DFT results

At the hybrid DFT (HSE06) level, RbTbIn2I6 in R3 (remark: 4f levels left out) shows a calculated band gap of 3.10 eV. At the r²SCAN+rVV10 level, Sn3Te2S in #15 shows a mean Bader atomic volume of tin of 24.8 Å3, a mean Bader atomic volume of tellurium of 36.6 Å3 and a mean Bader atomic volume of sulfur of 27.9 Å3. At the DFT (r2SCAN) level, ordered ScZr0.5Ti0.5P2 in #10 shows a G-modulus of 77.7 GPa, an elastic modulus of 192 GPa, a Poisson's ratio of 0.23, a volumetric mass density of 4.11 g cm⁻³, an incompressibility K of 121 GPa and a Ranganathan–Ostoja-Starzewski anisotropy index of 0.66. At the DFT (r2SCAN) level, SrCa2Pd7B2 in #166 shows a resistivity × MFP, worst axis of 40.6 ×10⁻¹⁶ Ω m².